Calculated properties

InAl3PSb3 (R3m), -2% axial strain in the [11-20] direction by AM05 => computed VBM–CBM gap 0.21 eV
Sc2Si (P4/nmm) by BEEF-vdW => computed VBM–CBM gap 0.00 eV
CaZn2SO6 (R-3) by r2SCAN => computed VBM–CBM gap 3.38 eV
SrCO3 (R3m) by LDA => computed VBM–CBM gap 4.22 eV
Cs2Na2Mg4SbAs3 (I4mm), -3.6% (001) biaxial strain by HSE06 => computed VBM–CBM gap 1.42 eV
Cs2PbZnF6 (Fm-3m), at the lattice parameters of Rb2PbZnF6 by DD-r2SCANH => computed VBM–CBM gap 7.79 eV
Nb2Pt (I4/mcm), pressure: 12 GPa by r2SCAN+SOC => computed VBM–CBM gap 0.00 eV; vs experiment: Nb2Pt (P42/mnm) at ambient pressure: band gap 0 eV (a metal, no gap)
Zr6C2B (P-31m), at the lattice parameters of Zr6C2N by HSE12s => computed VBM–CBM gap 0.00 eV